low-density a-InGaZnO$_{4}$ (ρ = 4.75 g/cm³), O atom (bonded to 1 In and 2 Ga; 3.79 Å from the defect) at interstitial H (charge -1; as H on metal; nearest metals Zn at 1.7 Å, In at 2.2 Å, In at 2.2 Å, Ga at 2.9 Å and In at 3.3 Å) | LAK on r2SCAN geometries (remark: such values missed their lab check; a learned potential made the glass; usually not the lowest form at this charge; includes a lasting rearrangement of the glass) | ¹⁷O QCC (C_Q): 5.53 MHz